DFT results

An O atom (bonded to 2 In and 2 Ga; 3.15 Å from the defect) at an O vacancy holding two H (charge 0; as two H on metals; the missing O was bonded to 2 In, 1 Ga and 1 Zn; nearest metals Ga at 2.1 Å, In at 2.2 Å, Zn at 2.3 Å, In at 2.5 Å and Zn at 3.2 Å) in InGaZnO4 with an amorphous structure was studied in DFT (r2SCAN) (remark: such values missed their lab check; a learned potential made the glass), where its ¹⁷O NMR quadrupolar coupling parameter C_Q equals 3.74 MHz and its EFG asymmetry parameter η equals 0.40.